{"compound": "bilayer of α-In2Se3-type In2S3 (fourfold side down) on α-In2Se3-type In2S3 (fourfold side up) in AcBbA AbBcA stacking", "system": "under a vertical pressure of 8 GPa, sites lettered from the bottom, anions in capitals", "method": "HSE06-D3(BJ) on r²SCAN+rVV10 geometries", "remark": "not checked against measurements; a layer's own planes slip at some shifts, so it may keep its form only by symmetry; sensitive to the layer spacing, which this method didn't relax", "energy (enthalpy) relative to AcBbA BcCaB stacking [meV per unit cell]": 607.95}